When a tellurium interstitial defect in tetragonal YSi3 (I4/mmm) is calculated with r2SCAN (remark: with the framework broken), the binding energy of a single interstitial Te atom is -2.48 eV.